formula, space group, system, theory, result
IrTeY, F-43m, -, r²SCAN+rVV10, E_form -1.00 eV/atom
inverse spinel Mg2O4Sn, Imma, "bands: r2scan, direction: fastest, kelvin: 300, field: 100, length: 50", Monte Carlo on r²SCAN's valleys, "electron v_avg from x = 0 to 50 nm under an applied field of 100 kV/cm 1.13 10⁷ cm/s; longitudinal electron mobility (∥ E, Monte Carlo) 270 cm²/(V s)"
Cu7Ni4O14Ti2V, C2/m, -, r²SCAN+U, average volume per atom 11.1 Å^3/atom
BiF6NaRb2, P2_1/c, element: F, "r²SCAN, harmonic", "lowest Γ-point optical phonon frequency (r2SCAN, negative if imaginary) 37 cm⁻¹; highest q = 0 phonon frequency from the analytic part of the r2SCAN dynamical matrix 460 cm⁻¹; lowest r2SCAN vibrational frequency among modes that double the unit cell (negative for an imaginary mode) 14 cm⁻¹; phonon ω_min (r2SCAN, negative if imaginary, else 0) 0 cm⁻¹; highest phonon frequency calculated with r2SCAN 461 cm⁻¹; average phonon frequency (r2SCAN) 163 cm⁻¹"